{"formula": "Ga3PBi2", "sg": "I-4m2", "xc": "DFT (LDA)", "remark": "doubtful: it includes the strain energy of another functional's geometry", "formation energy per atom [eV/atom]": -0.03}